r2SCAN predicts that Ta2YN4 (Cmcm) has a states at the Fermi level of 0.16 per eV per atom.
r2SCAN predicts that LiCu6Al (P-6m2) has an interband ε2 (0.5 eV) of 53, an interband ε2 (0.75 eV) of 39, an interband ε2 (1 eV) of 23, an interband ε2 (1.25 eV) of 26, an interband ε2 (1.5 eV) of 31 and an interband ε2 (2 eV) of 9.5.